DFT results

compound  case  functional  remark  impurity segregation energy at its preferred segregation site, relative to its preferred site in bulk rhodium (negative if bound) [eV]
Al solute at the Σ9 (114)[1-10] STGB in fcc Rh  solute coverage 0.82 atoms/nm²  RPBE  the same calculation in r2SCAN missed its lab check  -0.16